First-principles data

## CaAuSb in P6_3mc, #186
BEEF-vdW results
C33: 32.44 GPa
C44: 21.91 GPa
ν_VRH: 0.272
polycrystalline P-wave velocity: 3.019 km s⁻¹
polycrystalline transverse sound velocity: 1.688 km s⁻¹
θD from elastic constants: 188.2 K

## SrPt3Ga2 in P6/mmm, #191
PBEsol results
C33: 278.0 GPa
C44: 60.59 GPa
direction-averaged Drude plasma frequency: 5.620 eV
basal-plane Drude plasma energy ħω_p: 3.141 eV
ωp ∥ c: 8.661 eV
directionally averaged resistivity–mean free path product: 15.50 10⁻¹⁶ Ω m²

## Ni2CuMg3 in P-3m1
PBEsol results
C33: 189.5 GPa
C44: 32.17 GPa
ν_VRH: 0.325
polycrystalline P-wave velocity: 5.261 km s⁻¹
polycrystalline transverse sound velocity: 2.678 km s⁻¹
θD from elastic constants: 370.0 K

## MgLu3Y2 in P4/mmm, #123
vdW-DF2 results
C33: 50.31 GPa
C44: 31.65 GPa
ν_VRH: 0.280
polycrystalline P-wave velocity: 3.223 km s⁻¹
polycrystalline transverse sound velocity: 1.780 km s⁻¹
θD from elastic constants: 190.0 K

## YRhNiB2C in I-4m2, #119
PBEsol results
C33: 343.2 GPa
C44: 55.97 GPa
direction-averaged Drude plasma frequency: 3.705 eV
basal-plane Drude plasma energy ħω_p: 3.506 eV
ωp ∥ c: 4.074 eV
directionally averaged resistivity–mean free path product: 20.41 10⁻¹⁶ Ω m²

## anti-K2NiF4-type Ca4As2O
PBEsol results
C33: 117.2 GPa
C44: 38.53 GPa
ν_VRH: 0.213
polycrystalline P-wave velocity: 5.866 km s⁻¹
polycrystalline transverse sound velocity: 3.543 km s⁻¹
θD from elastic constants: 415.1 K

## LaPtGa3 in I4mm
PBEsol results
C33: 150.3 GPa
C44: 43.14 GPa
direction-averaged Drude plasma frequency: 4.503 eV
basal-plane Drude plasma energy ħω_p: 4.694 eV
ωp ∥ c: 4.094 eV
directionally averaged resistivity–mean free path product: 14.92 10⁻¹⁶ Ω m²

## MoNb3C2N2 in P3m1, #156
PBEsol results
C33: 811.2 GPa
C44: 182.6 GPa
ν_VRH: 0.252
polycrystalline P-wave velocity: 8.428 km s⁻¹
polycrystalline transverse sound velocity: 4.856 km s⁻¹
θD from elastic constants: 728.4 K

## Hf3Mn2Pd in P4/mmm, #123
PBEsol results
C33: 288.5 GPa
C44: 46.81 GPa
ν_VRH: 0.333
polycrystalline P-wave velocity: 4.496 km s⁻¹
polycrystalline transverse sound velocity: 2.250 km s⁻¹
θD from elastic constants: 298.5 K

## EuGe2-type CaSi2
PBEsol results
C33: 68.90 GPa
C44: 43.76 GPa
maximum zone-centre phonon frequency ω_max of the modelled cell: 438.5 cm^-1
ν_VRH: 0.265
polycrystalline P-wave velocity: 6.576 km s⁻¹
polycrystalline transverse sound velocity: 3.717 km s⁻¹

## Mo3W2Al in P4/mmm, #123
PBEsol results
C33: 321.5 GPa
C44: 83.75 GPa
direction-averaged Drude plasma frequency: 4.417 eV
basal-plane Drude plasma energy ħω_p: 4.943 eV
ωp ∥ c: 3.110 eV
directionally averaged resistivity–mean free path product: 9.644 10⁻¹⁶ Ω m²

## SrLaAg2Ga2 in P-3m1
HSE06 results
remark: doubtful: it relaxed to a cell whose proportions differ from the given one's by over 8%
C33: 54.52 GPa
C44: 15.76 GPa
ν_VRH: 0.309
polycrystalline P-wave velocity: 3.363 km s⁻¹
polycrystalline transverse sound velocity: 1.766 km s⁻¹
θD from elastic constants: 200.1 K

## Li2SiF6 in P-31m, #162
PBEsol results
C33: 162.6 GPa
C44: 36.75 GPa
ν_VRH: 0.235
polycrystalline P-wave velocity: 6.195 km s⁻¹
polycrystalline transverse sound velocity: 3.644 km s⁻¹
θD from elastic constants: 574.2 K

## ScNb2B6 in P6/mmm, #191
r²SCAN results
C33: 436.7 GPa
C44: 250.7 GPa
ν_VRH: 0.160
polycrystalline P-wave velocity: 9.946 km s⁻¹
polycrystalline transverse sound velocity: 6.329 km s⁻¹
θD from elastic constants: 982.7 K

## NbPdSi in P6_3/mmc, #194
PBEsol results
C33: 253.5 GPa
C44: 72.04 GPa
direction-averaged Drude plasma frequency: 3.297 eV
basal-plane Drude plasma energy ħω_p: 3.192 eV
ωp ∥ c: 3.498 eV
directionally averaged resistivity–mean free path product: 16.39 10⁻¹⁶ Ω m²

## NaK2F3 in I4/mmm, #139
PBEsol results
C33: 74.13 GPa
C44: 15.60 GPa
ν_VRH: 0.261
polycrystalline P-wave velocity: 4.864 km s⁻¹
polycrystalline transverse sound velocity: 2.767 km s⁻¹
θD from elastic constants: 357.1 K

## CSi13 in R3m
PBEsol results
C33: 216.9 GPa
C44: 56.28 GPa
ν_VRH: 0.249
empirically estimated Vickers hardness: 8.905 GPa
polycrystalline P-wave velocity: 8.586 km s⁻¹
polycrystalline transverse sound velocity: 4.960 km s⁻¹

## B5Al2P4As3 in R3m, #160
PBEsol results
C33: 285.0 GPa
C44: 40.44 GPa
ν_VRH: 0.273
empirically estimated Vickers hardness: 9.121 GPa
polycrystalline P-wave velocity: 7.229 km s⁻¹
polycrystalline transverse sound velocity: 4.037 km s⁻¹

## Ti2ZrMo2 in R-3m, #166
PBEsol results
C33: 246.9 GPa
C44: 54.67 GPa
direction-averaged Drude plasma frequency: 4.337 eV
basal-plane Drude plasma energy ħω_p: 3.795 eV
ωp ∥ c: 5.256 eV
directionally averaged resistivity–mean free path product: 8.757 10⁻¹⁶ Ω m²

## Ti5Ni3 in P4/mmm
PBEsol results
C33: 175.2 GPa
C44: 73.13 GPa
ν_VRH: 0.359
polycrystalline P-wave velocity: 5.948 km s⁻¹
polycrystalline transverse sound velocity: 2.791 km s⁻¹
θD from elastic constants: 388.9 K

## TaWNb2S8 in P3m1, #156
rVV10 results
C33: 58.30 GPa
C44: 6.55 GPa
ν_VRH: 0.301

## Ba2CuO2F in R-3m
HSE06 results
C33: 54.99 GPa
C44: 13.38 GPa
ν_VRH: 0.367
polycrystalline P-wave velocity: 3.682 km s⁻¹
polycrystalline transverse sound velocity: 1.686 km s⁻¹
θD from elastic constants: 202.4 K

## CdLaZnIn2 in I4mm
PBEsol results
C33: 107.4 GPa
C44: 44.23 GPa
direction-averaged Drude plasma frequency: 3.812 eV
basal-plane Drude plasma energy ħω_p: 4.379 eV
ωp ∥ c: 2.294 eV
directionally averaged resistivity–mean free path product: 25.23 10⁻¹⁶ Ω m²

## Y2NiZnC in P4/mmm, #123
PBEsol results
C33: 261.7 GPa
C44: 43.43 GPa
direction-averaged Drude plasma frequency: 3.821 eV
basal-plane Drude plasma energy ħω_p: 3.611 eV
ωp ∥ c: 4.210 eV
directionally averaged resistivity–mean free path product: 13.64 10⁻¹⁶ Ω m²

## Pb7SnTe8 in P4/mmm, #123
PBEsol results
C33: 127.0 GPa
C44: 15.06 GPa
ν_VRH: 0.247
polycrystalline P-wave velocity: 3.178 km s⁻¹
polycrystalline transverse sound velocity: 1.841 km s⁻¹
θD from elastic constants: 189.5 K

## LaAu4In2 in I4/mmm, #139
PBEsol results
C33: 168.8 GPa
C44: 22.29 GPa
ν_VRH: 0.365
polycrystalline P-wave velocity: 3.386 km s⁻¹
polycrystalline transverse sound velocity: 1.560 km s⁻¹
θD from elastic constants: 191.0 K

## Y3As2Bi in P-3m1
PBEsol results
C33: 114.2 GPa
C44: 62.33 GPa
ν_VRH: 0.261
polycrystalline P-wave velocity: 4.417 km s⁻¹
polycrystalline transverse sound velocity: 2.512 km s⁻¹
θD from elastic constants: 281.5 K

## Nb3VSi2C2 in P3m1
PBEsol results
C33: 322.4 GPa
C44: 195.1 GPa
ν_VRH: 0.280
polycrystalline P-wave velocity: 7.517 km s⁻¹
polycrystalline transverse sound velocity: 4.157 km s⁻¹
θD from elastic constants: 586.2 K

## LaPd4In2 in I4/mmm, #139
PBEsol results
C33: 172.1 GPa
C44: 32.30 GPa
ν_VRH: 0.371
polycrystalline P-wave velocity: 4.123 km s⁻¹
polycrystalline transverse sound velocity: 1.867 km s⁻¹
θD from elastic constants: 236.0 K

## Zr3SeTe5 in P3m1
rVV10 results
C33: 43.24 GPa
C44: 14.02 GPa
ν_VRH: 0.240

## Zr2Co3Al in R-3m, #166
PBEsol results
C33: 290.3 GPa
C44: 57.72 GPa
ν_VRH: 0.299
polycrystalline P-wave velocity: 6.135 km s⁻¹
polycrystalline transverse sound velocity: 3.283 km s⁻¹
θD from elastic constants: 453.9 K

## Sn2PbSi in P-6m2, #187
LDA results
C33: 104.7 GPa
C44: 22.78 GPa
ν_VRH: 0.281
polycrystalline P-wave velocity: 3.578 km s⁻¹
polycrystalline transverse sound velocity: 1.974 km s⁻¹
θD from elastic constants: 210.5 K